crystal  symmetry  method  Cr–F nearest-neighbor distance [Å]  Sn–F nearest-neighbor distance [Å]
triclinic CrSn₂F₆  P1̄, #2  r²SCAN+U+rVV10  1.95  2.12